When a (010)-oriented surface of Ti₂N₂O (Cmc2₁) (9.0 Å thick layer) is calculated with LDA (remark: doubtful: it includes the strain energy of another functional's geometry), the E_surf is 1.56 J m-2.